Calculated properties

r2SCAN+rVV10 run on single-layer NbOI2-type NbOClBr with Cl up and Br down, uniform switching path, fixed lattice constants (remark: not checked against measurements) finished: ΔE_sw = 18.18 meV per 8-atom cell
ωB97M-V/SMD//B3LYP-D4 run on H3O⁺-mediated acid hydrolysis of Si(OH)3-F at the silicon–fluorine bond in aqueous media, 1 M etchant, 4 more waters treated explicitly, associative channel (remark: this method missed its lab check; the change with temperature is unreliable; probably too high, as the hydronium must stay beside the bond) finished: ΔG‡ at 80 °C (maximum rise in G from the reactants or any prior minimum) = 102.0 kJ/mol, log₁₀(k_TST/s⁻¹) per bond (80 °C, [etchant] = 1 M) = -2.2, ΔG‡ at 160 °C (maximum rise in G from the reactants or any prior minimum) = 119.4 kJ/mol, log₁₀(k_TST/s⁻¹) per bond (160 °C, [etchant] = 1 M) = -1.4
vdW-DF2 run on Ru(η5-C5H5)2 on clean TaC (100), associative (non-dissociative) adsorption at 0.78 nm⁻² (remark: the same calculation in r2SCAN+rVV10 missed its lab check; partly dissociated, with a bond stretched by over 18%) finished: E_ads (negative for stable adsorption) = -0.55 eV
RPBE on r2SCAN geometries run on Ni2Si (Pnma), Nb on Si's site (remark: not checked against measurements) finished: heat of solution of niobium (references: bulk Nb and bulk Si) = 1.73 eV